First-principles data

| compound | functional | ρλ figure of merit [10⁻¹⁶ Ω m²] | ρ_0λ along the optimal transport axis [10⁻¹⁶ Ω m²] | highest ρλ among the transport axes [10⁻¹⁶ Ω m²] | current spin polarisation (positive for majority spin) [%] |
|---|---|---|---|---|---|
| Mn5Si3-type Zr5Si3 | DFT-r2SCAN | 26.4 | 19.2 | 32.5 | 0.0 |